HISS run on O vacancy holding one H in amorphous Sn-Zn oxide (Sn:Zn = 1:2), EF = EC, 12 sampled sites capable of trapping electrons (remark: a learned potential made the glass; not checked against measurements) finished: fraction of sites for which q = +1 is the stable charge state = 75 %, fraction of sites for which q = -1 is the stable charge state = 25 %
DD-PBE0 run on O vacancy holding one H in amorphous In-Sc oxide (In:Sc = 5:1), EF = EC, 5 sampled sites capable of trapping electrons (remark: a learned potential made the glass; not checked against measurements) finished: fraction of sites for which q = +1 is the stable charge state = 80 %, fraction of sites for which q = -1 is the stable charge state = 20 %